First-principles data

According to r²SCAN+rVV10, WMo₃S₈ [Imm2] ((010) in-plane biaxial strain of +3%) has a hole mass (harmonic mean over directions) of 0.571 m_e. According to DFT-PBEsol, HgZnS₂ [P3m1] (remark: doubtful: the gap is so narrow that the bands may be inverted) has a hole mass (harmonic mean over directions) of 0.130 m_e. At the rev-vdW-DF2 level, Na4Br3Cl [Pm-3m] (at 2 GPa) shows a hole mass (harmonic mean over directions) of 0.957 m_e. At the r²SCAN+D3(BJ)-ATM level, In₆PAs₅ [P3m1] (remark: doubtful: the gap is so narrow that the bands may be inverted) shows a hole mass (harmonic mean over directions) of 0.056 m_e. At the LDA (VWN) level, HfPtS₄ [P2/m] (+1.6% (001) biaxial strain, out-of-plane dimension fixed) shows a hole mass (harmonic mean over directions) of 0.576 m_e. At the DFT-PBEsol level, CrO [P42/mmc] (+0.8% biaxial strain in the (001) plane) (remark: doubtful) shows a hole mass (harmonic mean over directions) of 5.810 m_e. At the DFT-PBEsol level, GaAl2N3 [Cmc21] (+4.5% shear strain between [010] and [100]) shows a hole mass (harmonic mean over directions) of 0.744 m_e, an energy relative to the unstrained cell of 7.982 meV/atom and a shear stress of 5.261 GPa. At the DFT (LDA) level, PbCl₂ [P4₂/mnm] shows a hole mass (harmonic mean over directions) of 1.310 m_e. According to LDA+U, BaSrTi₂O₆ [I4mm] (+4.5% [100] uniaxial strain) has a hole mass (harmonic mean over directions) of 1.133 m_e. At the DFT (LDA) level, ZnSiN₂ [R3m] (at p = 5 GPa) shows a hole mass (harmonic mean over directions) of 0.673 m_e. According to LAK, ilmenite-type MgTiO₃ (remark: doubtful) has a hole mass (harmonic mean over directions) of 2.388 m_e. According to DFT (LDA), CuP₂ [P2₁/c] (+0.8% [010] uniaxial strain) (remark: doubtful) has a hole mass (harmonic mean over directions) of 0.444 m_e. At the DFT-PBEsol level, GaAlSe₃ [Cm] shows a hole mass (harmonic mean over directions) of 0.741 m_e. According to DFT-PBEsol, GeO₂ [Fddd] (remark: doubtful) has a hole mass (harmonic mean over directions) of 2.434 m_e. According to DFT-r2SCAN, TiO2 [P3121] (+0.5% uniaxial strain along [11-20]) (remark: doubtful) has a hole mass (harmonic mean over directions) of 1.706 m_e. As measured, unstrained TiO2 (anatase, I41/amd) has a hole mass of 0.8 m_e (298 K). According to WC, CdHgZn₃S₅ [R3m] ((0001) in-plane biaxial strain of -1.6%) has a hole mass (harmonic mean over directions) of 0.357 m_e, an energy relative to the unstrained cell of 3.954 meV/atom and a mean in-plane stress, positive in tension of -1.797 GPa. According to DFT-PBE, In2PAs [P3m1] (remark: doubtful: the gap is so narrow that the bands may be inverted) has a hole mass (harmonic mean over directions) of 0.055 m_e. According to DFT-PBEsol, Cd₃Zn₂Se₅ [R3m] (+1.5% (112̄0) biaxial strain, out-of-plane dimension fixed) has a hole mass (harmonic mean over directions) of 0.165 m_e, an energy relative to the unstrained cell of 4.015 meV/atom and a mean in-plane stress, positive in tension of 1.837 GPa. According to DFT (LDA), LuAgH₂F₂ [R3m] has a hole mass (harmonic mean over directions) of 0.498 m_e. At the DFT-PBE level, Sc₂InGaSe₆ [R3] ((0001) in-plane biaxial strain of -2%) (remark: doubtful: the gap is so narrow that the bands may be inverted) shows a hole mass (harmonic mean over directions) of 0.442 m_e. According to DFT-r2SCAN, GeSn₃S₅Se₃ [Pm] ((001) in-plane biaxial strain of +0.8%) (remark: doubtful: the k-points may have missed a band edge, or a crossing of bands) has a hole mass (harmonic mean over directions) of 0.687 m_e. According to DFT (LDA), MgZn₄O₅ [R3m] has a hole mass (harmonic mean over directions) of 0.524 m_e. At the r²SCAN+D3(BJ) level, fluorite CdF₂ (lattice parameters set to CaF₂ values) shows a hole mass (harmonic mean over directions) of 2.725 m_e. According to DFT-PBEsol, Ga₃AlAs₄ [P3m1] has a hole mass (harmonic mean over directions) of 0.119 m_e.